With r2SCAN+rVV10, we obtain for a Zr atom (bonded to 4 O) of gaseous tetramethoxozirconium (Zr(OMe)4) (free molecule) a bond length d(Zr-O) of 1.93 angstrom. Calculations on a Zr atom (in C7H12NOZr; bonded to O, N and 5 C, and to 2 O of the surface) of the adsorbed product of the step O-Zr(C5H5)(NMe2)2* + H2O → O-Zr(C5H5)(NMe2)(OH)* + HNMe2 (earlier: ZrCp(NMe2)3 binds at O-H and loses NMe2 as HNMe2) on hydroxyl-covered monoclinic ZrO2(-111) with a bridging OH density of 4.5 × 10¹⁴ cm⁻² (areal coverage of 0.75 per square nanometer) with r2SCAN+rVV10 (remark: the product may have lower forms) yield a bond length d(Zr-O) of 2.13 angstrom, a bond length d(Zr-N) of 2.21 angstrom, a smallest bond length d(Zr–C) of 2.57 angstrom, a longest Zr-C bond distance of 2.60 angstrom, a shortest Zr(adsorbate)–O(surface) bond length of 1.93 angstrom and a largest Zr(adsorbate)–O(surface) bond distance of 2.19 angstrom.